{"compound": "BaSrTaNbO6", "space_group": "F-43m", "method": "PBEsol", "bulk elastic modulus [GPa]": 188}
{"compound": "Co8NiAg", "space_group": "P3m1", "method": "PET-OMat-S (machine-learned potential)", "bulk elastic modulus [GPa]": 171}
{"compound": "La2Cu3Pd3Ni4", "space_group": "Cmmm", "method": "MACE-MPA-0 (machine-learned potential)", "bulk elastic modulus [GPa]": 119}
{"compound": "WPt2Ge3", "space_group": "Pmc21", "method": "PBEsol", "bulk elastic modulus [GPa]": 193}